Computed values

Task: estimate the HSE06 on r2SCAN+rVV10 geometries result for a 5-layer stack of MoS2 in AbA BcB CbC AcA CbC stacking (site letters run upward through the stack, cations lowercase and anions uppercase) (remark: not checked against measurements).
Answer: conduction band minimum at K relative to the top vacuum level -4.268 eV, fraction of the CBM state localized on layer 1 from the bottom 0.00 %, fraction of the CBM state localized on layer 2 from the bottom 0.00 %, fraction of the CBM state localized on layer 3 from the bottom 0.00 %, fraction of the CBM state localized on layer 4 from the bottom 100 % and fraction of the CBM state localized on layer 5 from the bottom 0.00 %

Task: estimate the rev-vdW-DF2 with spin-orbit coupling result for a 5-layer stack of WS2 in AbA BcB CaC AbA BaB stacking (site letters run upward through the stack, cations lowercase and anions uppercase) (remark: not checked against measurements).
Answer: CBM at 0.53 of Γ→K vs. vacuum (top surface) -4.484 eV, fraction of the CBM state localized on layer 1 from the bottom 33 %, fraction of the CBM state localized on layer 2 from the bottom 39 %, fraction of the CBM state localized on layer 3 from the bottom 20 %, fraction of the CBM state localized on layer 4 from the bottom 6 % and fraction of the CBM state localized on layer 5 from the bottom 1 %